Calculated properties

| crystal | symmetry | system | method | remark | surface energy [J/m2] |
|---|---|---|---|---|---|
| Bi3Sb | R-3m | (20-25) surface | r2SCAN+rVV10 | perhaps lowered by a distortion | 0.38 |
| hexagonal intermetallic TbNi₃Cu₂(101̄0) | P6/mmm, hexagonal | no spin | DFT (r2SCAN) | - | 1.91 |
| PKU-5 (Al4B6O15) | - | (40-41) surface | r2SCAN+rVV10 | may be polar | 1.58 |
| orthorhombic lead sulfide (PbS) | Pnma, orthorhombic | (111) surface | r2SCAN+rVV10 | perhaps lowered by a distortion | 0.35 |